DFT results

According to ωB97M-V//ωB97X-D3(BJ), gaseous IrS⁻ (triplet, anion of: iridium monosulfide) has an electronic energy difference E(quintet) − E(triplet) of 0.37 eV. At the PBE0-D3(BJ)//ωB97X-D3(BJ) level, gaseous MoCpMe2⁻ (triplet, anion of: (cyclopentadienyl)dimethylmolybdenum) (remark: a ground state's spin is unsure) shows an electronic energy difference E(quintet) − E(triplet) of 0.00 eV.